First-principles data

## zincblende aluminium phosphide in F$\bar{4}$3m, no. 216, substitutional W impurity at the Al site
r2SCAN with HSE06 band edges results
remark: spin-orbit coupling matters here, and is left out; less sure for a partly filled d or f shell; a charge may not be stable
charge-state transition level (2+/+) referenced to the VBM: 0.17 eV
charge-state transition level (2+/+) under the CBM: 2.12 eV
acceptor ionization energy (0/−): 2.21 eV
charge-state transition level (0/−) under the CBM: 0.07 eV